DFT results

Q: What does MACE-MPA-0 (machine-learned potential) give for Nb$_4$Ni (C2/m)?
A: The shear modulus (VRH average) is 38.85 GPa, the Hill Young's modulus E$_H$ is 108.8 GPa, the VRH Poisson's ratio is 0.400, the longitudinal sound speed in the polycrystalline material is 5.251 km s⁻¹, the transverse sound velocity v$_t$ of the polycrystalline aggregate is 2.141 km s⁻¹ and the elastic Debye temperature θ$_D$ is 281.4 K.

Task: estimate the SevenNet-0 (machine-learned potential) result for MgYScAl (F-43m).
Answer: shear modulus (VRH average) 22.33 GPa, Hill Young's modulus E$_H$ 59.78 GPa, elastic stiffness c11 77.96 GPa, elastic stiffness c12 53.67 GPa, elastic stiffness c44 33.55 GPa and VRH Poisson's ratio 0.339